DFT (PBEsol) predicts that Ba3PtO4 [I4/mmm] has a formation enthalpy of -2.1 eV per atom.
DFT-LDA predicts that YSbV2O8 [P2] has a formation enthalpy of -2.6 eV per atom.
PET-OMat-S (machine-learned potential) gives Be2Ge2P3Bi [C2] a formation enthalpy of -0.1 eV per atom.
PET-MAD-S 1.6 (machine-learned potential) predicts that MgLaAg2Cu2 [P-3m1] has a formation enthalpy of -0.1 eV per atom.
N12 gives HfZr4VN6 [P3m1] (remark: not the ground state; doubtful) a formation enthalpy of -1.5 eV per atom.
HSE06 hybrid DFT gives Mo4Si2CN [P-3m1] (remark: doubtful: it includes the strain energy of another functional's geometry) a formation enthalpy of -0.1 eV per atom.
PBEsol+D3 predicts that Zn2SO [Pm] has a formation enthalpy of -1.2 eV per atom.
RPA@r2SCAN gives BaCuZnIn [R3m] a formation enthalpy of -0.2 eV per atom.
HSE06 hybrid DFT gives ZnInAl [P4/nmm] a formation enthalpy of 0.1 eV per atom.
SCAN predicts that MgScCuZn [F-43m] has a formation enthalpy of -0.3 eV per atom.
HSE06 hybrid DFT gives BaAlAu2Zn [I-4m2] a formation enthalpy of -0.5 eV per atom.
PET-MAD-S 1.6 (machine-learned potential) gives PtCuAl [Ama2] a formation enthalpy of -0.6 eV per atom.
r2SCAN meta-GGA predicts that Zn2FeH6 [Fm-3m] has a formation enthalpy of 0.1 eV per atom.
DFT-LDA gives SrC6 [R-3m] a formation enthalpy of -0.1 eV per atom.
DFT-LDA predicts that Ba2NiCu [Amm2] has a formation enthalpy of 0.2 eV per atom.
RPA@r2SCAN predicts that Li2GaAlO4 [I-4] has a formation enthalpy of -2.6 eV per atom.
DFT-LDA predicts that BaAu3Ga2 [P6/mmm] has a formation enthalpy of -0.5 eV per atom.
r2SCAN+rVV10 gives LiFePb2O6 [R3] a formation enthalpy of -1.4 eV per atom.
rev-vdW-DF2 gives MgYScIn [F-43m] a formation enthalpy of -0.3 eV per atom.
SOGGA gives Ba3Mg2As4 [C2/m] a formation enthalpy of -1.0 eV per atom.
RPA@r2SCAN gives CsIrTe2 [R-3m] a formation enthalpy of -0.6 eV per atom.
r2SCAN+SOC predicts that Ga3AlAsSb2P [Pm] has a formation enthalpy of -0.4 eV per atom.
DFT-LDA gives HgMgZn2SeTe3 [Pm] (remark: doubtful: it includes the strain energy of another functional's geometry) a formation enthalpy of -0.4 eV per atom.
SevenNet-0 (machine-learned potential) predicts that RuIr3 [P-6m2] has a formation enthalpy of 0.0 eV per atom.